GaMg2SbO6 [#146], at T = 300 K
functional: r2SCAN
median heat-carrier MFP: 72 nm
κ-weighted median phonon speed: 4.2 km/s
median phonon lifetime (heat-carrying modes): 14 ps